Computed values

cubic AlLiMn<sub>2</sub> (space group F-43m, no. 216) was studied in r2SCAN, where its density equals 4.26 g/cm³, its E<sub>hull</sub> (compound itself excluded from the hull) equals 3 meV/atom, its energy of cohesion equals 3.08 eV atom⁻¹ and its electronic density of states at the Fermi level N(E<sub>F</sub>) equals 0.40 per eV per atom.
triclinic Bi<sub>4</sub>O<sub>6</sub>S<sub>4</sub> (space group P-1, no. 2) was studied in r²SCAN+rVV10, where its calculated direct gap E<sub>g</sub>^dir equals 1.75 eV.